Calculated properties

When orthorhombic LaGaO3 [Pnma] is calculated with HSE06 with spin-orbit coupling where it matters, over all directions, the electron effective mass is 0.47 m_0.

When Ga8SnSi7O28 [P1] is calculated with r²SCAN, the bulk modulus is 118 GPa.